r2SCAN+rVV10 gives tetragonal Li₂TeCl₆ (P4₂/mnm) a ΔH_f of -1.36 eV/atom. r2SCAN+rVV10 gives Tl2HgBr4 (P4/mmm) an average volume per atom of 30.6 Å3/atom.